Simulation summary

substitutional Sb on one Si site 1.9 Å below the Si-terminated TaSi₂(10-12) surface was studied in RPBE on rescaled rev-vdW-DF2 geometries (remark: the same calculation in rev-vdW-DF2 missed its lab check on pure metals), where its ΔE for host + SbH₃(g) → host with Sb in place of one Si + 3/2 H₂(g) + Si(s) equals 0.62 eV and its segregation energy relative to the equivalent site 4.2 Å below the surface (negative if this site is favored) equals -0.13 eV.

Within BEEF-vdW on rescaled rev-vdW-DF2 geometries, one W atom filling a single Si vacancy 0.3 Å beneath the Ni/Si-terminated (111) facet of NiSi (axes b < a < c, W relaxes off the site) (remark: the same calculation in rev-vdW-DF2 missed its lab check on pure metals) is found to have a W_Si defect formation energy with chemical potentials from solid W and solid Si of 2.52 eV and a segregation energy relative to the equivalent site 4.9 Å below the surface (negative if this site is favored) of -0.32 eV.

S in place of one Ir atom 0.8 Å below the Si-terminated IrSi(011) surface (axes b < a < c, S relaxes off the site) was studied in r2SCAN+rVV10 on rescaled rev-vdW-DF2 geometries (remark: the same calculation in rev-vdW-DF2 missed its lab check on pure metals), where its S_Ir defect formation energy with chemical potentials from gas-phase H₂S minus H₂ for S and the elemental solid for Ir equals 0.52 eV.

Within BEEF-vdW on rescaled rev-vdW-DF2 geometries, Ru_Mo in Mo₃Si(110) (Si-terminated, site depth 2.4 Å) (remark: the same calculation in rev-vdW-DF2 missed its lab check on pure metals) is found to have a Ru_Mo defect formation energy with chemical potentials from solid Ru and solid Mo of 0.29 eV and a segregation energy relative to the equivalent site 4.1 Å below the surface (negative if this site is favored) of -0.14 eV.

Within rev-vdW-DF2, substitutional Ge on one Al site 5.4 Å below the Al-terminated Al₃Ti(110) surface (remark: this method missed its lab check on pure metals) is found to have a Ge_Al defect formation energy with chemical potentials from solid Ge and solid Al of -0.09 eV.

Within r2SCAN+rVV10 on rescaled rev-vdW-DF2 geometries, B in place of one Rh atom 4.5 Å below the stepped Rh(211) surface (B relaxes off the site) (remark: the same calculation in rev-vdW-DF2 missed its lab check on pure metals; the slab may have a lower magnetic state) is found to have a ΔE for host + BH₃(g) → host with B in place of one Rh + 3/2 H₂(g) + Rh(s) of 0.17 eV.

Ge in place of one Mo atom in the top plane of the Mo(100) surface was studied in RPBE on rescaled rev-vdW-DF2 geometries (remark: the same calculation in rev-vdW-DF2 missed its lab check on pure metals), where its Ge_Mo defect formation energy with chemical potentials from solid Ge and solid Mo equals -1.64 eV and its segregation energy relative to the equivalent site 4.6 Å below the surface (negative if this site is favored) equals -2.11 eV.

a single O-for-Mo substitution 4.6 Å deep in the Si-terminated (10-11) slab of hexagonal MoSi₂ (O relaxes off the site) was studied in r2SCAN+rVV10 on rescaled rev-vdW-DF2 geometries (remark: the same calculation in rev-vdW-DF2 missed its lab check on pure metals), where its O_Mo defect formation energy with chemical potentials from gas-phase H₂O minus H₂ for O and the elemental solid for Mo equals 3.35 eV.